Simulation summary

With HSE06 (partly with r2SCAN force constants) + T-matrix and Boltzmann transport, we obtain for Hf_{C} in 4H-SiC (4H polytype, hexagonal (h) C site, neutral, Hf relaxed off the site, like an interstitial beside a vacancy, averaged over directions) (remark: the same calculation in r2SCAN missed its lab check; rough, as it's largely extrapolated to long waves; from a small supercell, whose images affect the defect strongly) a κ_ph (T = 300 K, n_def = 1 × 10²¹ cm⁻³) of 29.8 W/m·K.